Calculated properties

## GeMoO4 (space group I41md)
a test of r2SCAN+U's magnetic order (no splitting calculated) results
remark: not an altermagnet
average altermagnetic splitting ⟨ΔE⟩ from HSE06: 0.000 eV

## CuFeGaRhO5 (space group P3m1)
HSE06+D3 results
theoretical minimum direct band gap: 1.69 eV
crystallographic density Dx: 6.33 g cm⁻³
decomposition energy ΔEd (compound minus competing phases): 76 meV/atom

## Fe2CuAuP2 (space group Cm)
r2SCAN+rVV10 results
remark: the magnetic order is undecided
net magnetization: 0.19 μB/atom

## NbPTe3Se (space group C2/c)
r2SCAN+rVV10 results
formation energy from the elements: -0.35 eV/atom